First-principles data

Within DFT (LDA), the (1 1 0) face of Y3Cu2Al (P4/mmm, no. 123) (4.9 Å thick film) (remark: doubtful: it includes the strain energy of another functional's geometry) is found to have a surface energy of 1.28 J/m2.
Hf at the Sc position (Hf_Sc) in ScRhAu2 (P4/mmm, no. 123) (1-in-8 replacement) was studied in DFT (LDA) (remark: doubtful: it includes the strain energy of another functional's geometry), where its substitution energy equals 0.63 eV.
A neutral Zn vacancy (5-fold site) in Sc3Zn9Al2 (C2/m) (28-atom cell) was studied in DFT-HSE06, where its density of states within about 0.4 eV of the Fermi level equals 0.391 states/eV per atom.
Within DFT (LDA), Ge substituting for P (site 2 of 2) in B2PSb (R3m) (1 in 18) (remark: doubtful: it includes the strain energy of another functional's geometry) is found to have a substitution energy of 0.72 eV.
Within r2SCAN+SOC, the (10-10) face of Sr6RhSb2 (P-62m, no. 189) (7.5 Å thick film) (remark: doubtful: it includes the strain energy of another functional's geometry) is found to have a surface energy of 0.48 J/m2.
K2LiCrF6 (Fm-3m) was studied in DFT-r2SCAN, where its lattice constant a equals 7.926 Å.
Within DFT-HSE06, the (1 1 0) face of CoPtNi2Al2 (P4mm, no. 99) (6.0 Å thick film) (remark: doubtful: it includes the strain energy of another functional's geometry) is found to have a surface energy of 1.56 J/m2.
Within SCAN+rVV10, the (11-20) face of MgPbSnS3 (P3m1, no. 156) (5.9 Å thick film) is found to have an ionization energy of 4.51 eV.
Within DFT-HSE06, Bi3O4I (P4/mmm, no. 123) is found to have a calculated band gap of 2.15 eV.
Within PET-OMat-S (machine-learned potential), Mo at the In position (Mo_In) in CuInTe2 (I-42d, no. 122) (1-in-8 replacement) is found to have a substitution energy of 2.58 eV.
Within DFT-HSE06, Ru7CuAl6 (P4/mmm, no. 123) is found to have a density of states within about 0.4 eV of the Fermi level of 0.685 states/eV per atom.
Within r2SCAN+rVV10, Mn at the Ti position (Mn_Ti) in TiRh5 (Cmmm, no. 65) (1-in-6 replacement) is found to have a density of states within about 0.4 eV of the Fermi level of 0.996 states/eV per atom, a spin polarisation near the Fermi level of 4.47 %, a net spin moment of the cell of 2.676 μB and a largest spin moment on one atom of 3.819 μB.
Within DFT (LDA), a neutral Co-on-Ge antisite in Co6BGe2 (P-62m) (27-atom cell) is found to have a density of states within about 0.4 eV of the Fermi level of 1.285 states/eV per atom, a spin polarisation near the Fermi level of -48.18 %, a net spin moment of the cell of 18.12 μB and a largest spin moment on one atom of 1.457 μB.
Zr at the Y position (Zr_Y) (7-fold site) in Y4Ir2Pd (R-3m, no. 166) (1-in-16 replacement) was studied in DFT-PBEsol, where its density of states within about 0.4 eV of the Fermi level equals 0.552 states/eV per atom.
Within DFT-r2SCAN, BaO3 (Aea2, no. 41) is found to have a hole mass (harmonic mean over directions) of 2.426 m_e.
Within r2SCAN+D4, a boron atom occupying a zinc lattice site (site 2 of 3) in ordered Cd0.5Zn0.5S0.5Se0.5 (Pmm2) (1 in 6) (remark: doubtful: the moment doesn't fit the electron count, so bands are partly filled on this k-mesh) is found to have a net spin moment of the cell of 0.512 μB and a largest spin moment on one atom of 0.116 μB.